crystal	space group	system	method	remark	result
tetragonal NaLaW2O8	#82	uniaxial [001] strain of +3%, laterally clamped	GGA-PBE	-	mean distance to the nearest neighbour 1.937 Å; shortest distance from Na to its first shell of neighbours 2.622 Å; longest distance from Na to its first shell of neighbours 2.641 Å
tetragonal ordered Ge0.75Si0.25	#115	-	GFN1-xTB (tight binding)	-	volume 23.7 Å³ per atom
orthorhombic HfNbTi2O8	#47	under biaxial strain of +2% in the (100) plane	GGA-PBE	-	net moment 0.03 μB per atom
Sn3PbS2Se2	-	free-standing 2D crystal, biaxial in-plane strain ε = +0.75%	GGA-PBE	doubtful	electron affinity 3.30 eV
Sc4InN5	R-3m	+2% biaxial strain in the (0001) plane	r²SCAN	-	volume 12.1 Å³ per atom
rhombohedral ordered BiSbSe1.5S0.5Te	#160	-	PBE+D3(BJ)	-	hole mass (harmonic mean over directions) 0.146 m_e; energy relative to the Pm order -1.636 meV/atom
tetragonal SrSi2Ge	#123	0.5 GPa	r²SCAN	-	volume 20.7 Å³ per atom
ScGa2BP4	Pm	-	LDA	-	hole mass (harmonic mean over directions) 0.681 m_e
tetragonal Fe13Mn3	#123	-	PET-OMat-S (machine-learned potential)	-	lowest optical phonon at the zone centre (negative if imaginary) 154.6 cm⁻¹
cubic CoNi3V8	#221	-	GGA-PBE	-	density 6.151 g/cm³; mean distance to the nearest neighbour 2.400 Å; lattice constant a 5.577 Å; mean distance from the V site to its 4 nearest neighbours 2.415 Å
orthorhombic NbMoTiVSi4	#25	-	PBEsol+SOC	-	density of states within about 0.2 eV of the Fermi level 0.548 states/eV per atom
SnS2	-	free-standing 2D crystal	HSEsol	-	ionization potential 7.44 eV